Computed values

Ta4Nb4Au (space group I4/mmm); r2SCAN; interband ε2 (3 eV) 17; interband ε2 (5 eV) 16
Hf-Zr-Rh compound Hf$_2$ZrRh$_3$ (space group P$\bar{3}$m1); r2SCAN; interband ε2 (0.5 eV) 125; interband ε2 (0.75 eV) 63; interband ε2 (1 eV) 36; interband ε2 (1.25 eV) 21; interband ε2 (1.5 eV) 18; interband ε2 (2 eV) 13
LaRh2Zn2 (space group I4/mmm); r2SCAN; interband ε2 (0.5 eV) 16; interband ε2 (0.75 eV) 22; interband ε2 (1 eV) 27; interband ε2 (1.25 eV) 31; interband ε2 (1.5 eV) 26; interband ε2 (2 eV) 22
Ca-Y-Al compound CaY$_2$Al (space group P4/mmm); r2SCAN; interband ε2 (0.5 eV) 37; interband ε2 (0.75 eV) 40; interband ε2 (1 eV) 26; interband ε2 (1.25 eV) 24; interband ε2 (1.5 eV) 24; interband ε2 (2 eV) 15
Rh-Pt-Zn compound Rh$_2$PtZn (space group I$\bar{4}$m2); r2SCAN; interband ε2 (3 eV) 18; interband ε2 (5 eV) 6.4
Rh-Pd-Ga compound RhPd$_2$Ga$_3$ (space group P4/mmm); r2SCAN; interband ε2 (3 eV) 11; interband ε2 (5 eV) 6.3
Sc-W-Rh compound Sc$_2$WRh$_9$ (space group P4/mmm); r2SCAN; interband ε2 (0.5 eV) 69; interband ε2 (0.75 eV) 54; interband ε2 (1 eV) 63; interband ε2 (1.25 eV) 55; interband ε2 (1.5 eV) 44; interband ε2 (2 eV) 35
Ta-Ir-Au compound Ta$_2$Ir$_2$Au (space group P4/mbm); r2SCAN; interband ε2 (0.5 eV) 56; interband ε2 (0.75 eV) 41; interband ε2 (1 eV) 30; interband ε2 (1.25 eV) 24; interband ε2 (1.5 eV) 18; interband ε2 (2 eV) 21
Ag-Zn-Sn compound Ag$_4$Zn$_5$Sn (space group Immm); r2SCAN; interband ε2 (3 eV) 12; interband ε2 (5 eV) 3.5
Sc-Co-Ni compound Sc$_2$CoNi (space group P4/mmm); r2SCAN; interband ε2 (3 eV) 14; interband ε2 (5 eV) 9.7
InY$_8$Sb$_3$Te$_4$ (space group R$\bar{3}$m); r2SCAN+rVV10; interband ε2 (0.5 eV) 12; interband ε2 (0.75 eV) 13; interband ε2 (1 eV) 12; interband ε2 (1.25 eV) 9.3; interband ε2 (1.5 eV) 7.2; interband ε2 (2 eV) 6.5
Zr-Rh-Ir-Zn compound ZrRhIrZn (space group F$\bar{4}$3m); r2SCAN; interband ε2 (0.5 eV) 74; interband ε2 (0.75 eV) 61; interband ε2 (1 eV) 47; interband ε2 (1.25 eV) 38; interband ε2 (1.5 eV) 34; interband ε2 (2 eV) 14
Mg-Zn-Ga compound Mg$_2$Zn$_{15}$Ga$_2$ (space group R$\bar{3}$m); r2SCAN; interband ε2 (3 eV) 12; interband ε2 (5 eV) 2.1
Ru$_2$Y$_2$Ge$_2$C (space group C2/m); r2SCAN; interband ε2 (3 eV) 14; interband ε2 (5 eV) 8.6
Sc-Ni-Zn compound ScNiZn$_4$ (space group C2/m); r2SCAN; interband ε2 (0.5 eV) 97; interband ε2 (0.75 eV) 58; interband ε2 (1 eV) 43; interband ε2 (1.25 eV) 32; interband ε2 (1.5 eV) 24; interband ε2 (2 eV) 18
lanthanum yttrium scandium selenide La$_3$YSc$_3$Se$_8$ (space group R$\bar{3}$m); r2SCAN+rVV10; interband ε2 (3 eV) 2.9; interband ε2 (5 eV) 8.8
Sr2AuZn4Sn3 (space group P-4m2); r2SCAN; interband ε2 (0.5 eV) 31; interband ε2 (0.75 eV) 27; interband ε2 (1 eV) 21; interband ε2 (1.25 eV) 16; interband ε2 (1.5 eV) 15; interband ε2 (2 eV) 24
Zr-V-Co compound Zr$_2$VCo$_2$ (space group Immm); r2SCAN; interband ε2 (0.5 eV) 77; interband ε2 (0.75 eV) 68; interband ε2 (1 eV) 53; interband ε2 (1.25 eV) 38; interband ε2 (1.5 eV) 33; interband ε2 (2 eV) 33
Sc4Rh2CuZn (space group R-3m); r2SCAN; interband ε2 (3 eV) 8.8; interband ε2 (5 eV) 11
sodium gold phosphide NaAuP (space group C2/m); r2SCAN; interband ε2 (3 eV) 9.4; interband ε2 (5 eV) 8.1
strontium lanthanum platinum germanide SrLaPt$_2$Ge$_4$ (space group Amm2); r2SCAN; interband ε2 (0.5 eV) 58; interband ε2 (0.75 eV) 33; interband ε2 (1 eV) 25; interband ε2 (1.25 eV) 18; interband ε2 (1.5 eV) 14; interband ε2 (2 eV) 13
Sr-Mg-In compound Sr$_2$MgIn$_2$ (space group C2/m); r2SCAN; interband ε2 (3 eV) 9.2; interband ε2 (5 eV) 3.8
yttrium palladium zinc silicide Y$_2$Pd$_4$ZnSi$_3$ (space group P$\bar{4}$m2); r2SCAN; interband ε2 (3 eV) 6.6; interband ε2 (5 eV) 7.1
Sc$_4$AsP$_2$Se (space group P2/m); r2SCAN; interband ε2 (0.5 eV) 2.6; interband ε2 (0.75 eV) 0.87; interband ε2 (1 eV) 2.4; interband ε2 (1.25 eV) 5.1; interband ε2 (1.5 eV) 7.6; interband ε2 (2 eV) 8.6